{"formula": "free pair of neutral titanium and platinum atoms", "case": "lowest-lying state found, measured from the free-atom dissociation limit", "xc": "scalar-relativistic MP2", "remark": "not checked against measurements; lacks spin-orbit coupling, which matters here; far from CCSD(T), as second order isn't enough", "interatomic potential at 1.4 Å [eV]": 13.92, "interatomic potential at 1.5 Å [eV]": 5.400, "interatomic potential at 1.6 Å [eV]": 0.206, "interatomic potential at 1.8 Å [eV]": -4.627}
{"formula": "single Cu adatom on one layer of pseudomorphic Al on Ru(0001)", "xc": "transition-state theory on r²SCAN+rVV10", "remark": "not checked against measurements; the added element's arrangement is assumed; only a scale, as the barrier is under 3 kT", "adatom hop rate per path along the easy diffusion direction at 100 °C [s⁻¹]": 1.8e+11, "adatom hop rate per path along the easy diffusion direction at 250 °C [s⁻¹]": 3.7e+11, "adatom hop rate per path along the easy diffusion direction at 400 °C [s⁻¹]": 5.5e+11}
{"formula": "La,Ce-codoped polar orthorhombic (Pca2_1) Hf0.5Zr0.5O2 with La on 12.5% and Ce on 6.25% of the cation sites and compensating vacancies on 3.12% of the O sites", "case": "at zero stress, single quasirandom Hf13Zr13La4Ce2O62 supercell without domain walls, tensor axes: 1 long axis, 3 along P (P = 0 in fluorite)", "xc": "r²SCAN+rVV10", "remark": "not checked against measurements; the polar phase is strongly distorted", "elastic tensor component C11 [GPa]": 332, "elastic tensor component C22 [GPa]": 371, "elastic tensor component C33 [GPa]": 367, "elastic tensor component C23 [GPa]": 137, "elastic tensor component C13 [GPa]": 117, "elastic tensor component C12 [GPa]": 131}
{"formula": "clean monoclinic ZrO2(-111)", "case": "ordered monolayer of the alcohol C18H38O (R-OH → RO* + H*, R = octadecyl, H* on a surface anion), 4.51 × 10¹⁴ molecules/cm², 2 per cell", "xc": "optB88-vdW on rev-vdW-DF2 geometries", "remark": "this kind of calculation missed its lab check; such changes were mostly too negative; protons moved, so the layer isn't quite the equation's product", "work function shift ΔΦ on coating (vacuum-level step, excluding band bending) [eV]": -1.25}